Simulation summary

crystal & space group & case & theory & surface energy [J m-2] \\
\hline
Sr$_3$Zn$_2$In$_4$(001) slab & #12 & outermost layer In, subsurface Zn & r2SCAN & 0.52 \\
rock-salt lead telluride(111) slab & #225 & outermost layer half a layer of Te, subsurface Pb & r2SCAN+rVV10 & 0.60 \\
FeAl (iron monoaluminide) & #123 & (100)-oriented surface, outermost layer half a layer of Fe, subsurface Al & r2SCAN & 2.25 \\
Pd3PtS4 & P42/m & (100) surface, ending in half a plane of Pd over Pd and 2 S & r2SCAN & 1.01 \\
Nd$_2$CdGe$_2$(100) slab & #127 & outermost layer half a layer of Cd, subsurface Ge & r2SCAN & 1.10 \\
anhydrite II (calcium sulfate) & - & (001)-oriented surface, outermost layer O, subsurface CaSO$_2$ & r2SCAN & 0.43 \\
Ni2Te3O8 & C2/c & (001) surface, ending in O over Te & r2SCAN+U & 0.53 \\
SrAg$_2$Al$_5$(100) slab & #71 & outermost layer SrAg$_2$Al$_5$, subsurface SrAg$_2$Al$_5$ & r2SCAN & 0.96 \\
BaYZn$_3$GaO$_7$(10$\bar{1}$0) slab & #186 & outermost layer half a layer of O, subsurface BaYZn & r2SCAN & 1.23 \\
α-strontium(100) slab & - & outermost layer Sr, subsurface Sr & r2SCAN & 0.36 \\
Zr$_3$Ti$_2$Ga$_3$(0001) slab & #193 & outermost layer half a layer of Ti, subsurface Zr$_3$Ga$_3$ & r2SCAN & 1.83 \\
ZnIn$_4$P$_4$S(11$\bar{2}$0) slab & #160 & outermost layer ZnIn$_4$P$_4$S, subsurface ZnIn$_4$P$_4$S & r2SCAN+rVV10 & 0.78 \\